First-principles data

formula & symmetry & functional & unscreened plasma energy of free electrons [eV] & least unscreened plasma energy over polarisations [eV] & lowest plasmon [eV] & sunlight absorbed by an opaque piece [%] & daylight through a 10 nm film [%] & width of hyperbolic range [eV] \\
\hline
ScMn$_{2}$Sn$_{2}$ & #139 & r2SCAN & 3.59 & 3.35 & 14.35 & 47 & 28 & 0.00 \\